DFT results

HISS gives Dy2Pd3ZnSi4 (dysprosium palladium zinc silicide) (P-4m2, tetragonal) a volume per atom of 16.9 Å3/atom.
PBEsol gives W3VMn8 (P3m1) (-1.2% biaxial strain in the (0001) plane) a volume per atom of 11.7 Å3/atom.
SevenNet-0 (machine-learned potential) predicts that IrHgSe4 (P2/m) has a volume per atom of 24.3 Å3/atom.
PET-OMat-S (machine-learned potential) predicts that Ni4RhAl5 intermetallic (P4/mmm, tetragonal) has a volume per atom of 12.3 Å3/atom.
PET-OMat-S (machine-learned potential) gives V4Co5Sb5 (I-4) (+2% biaxial strain in the (100) plane) a volume per atom of 17.5 Å3/atom.
HSE06 gives Ti4O5 (I4/m) (-2% biaxial strain in the (001) plane) a volume per atom of 9.6 Å3/atom.
SG4 gives AlB4NSb4 (R3m, rhombohedral) (at 5 GPa) (remark: doubtful: it relaxed to a cell whose proportions differ from the given one's by over 8%) a volume per atom of 16.2 Å3/atom.
MACE-MPA-0 (machine-learned potential) predicts that NiCu4In3 intermetallic (P3m1, trigonal) (remark: doubtful: it relaxed to a cell whose proportions differ from the given one's by over 8%) has a volume per atom of 17.2 Å3/atom.
PBEsol gives ClInSb2Se4 (C2/m, monoclinic) a volume per atom of 25.5 Å3/atom.
LDA gives CaO2 (calcium oxide) (Fm-3m, cubic) a volume per atom of 13.1 Å3/atom.
PET-OMat-S (machine-learned potential) gives UCoP2 (uranium cobalt phosphide) (P4/nmm, tetragonal) (+3% uniaxial strain along [001]) a volume per atom of 15.8 Å3/atom.
PET-MAD-S 1.6 (machine-learned potential) predicts that Cd2AuGaSe4 (cadmium gold gallium selenide) (I-42m, tetragonal) has a volume per atom of 26.6 Å3/atom.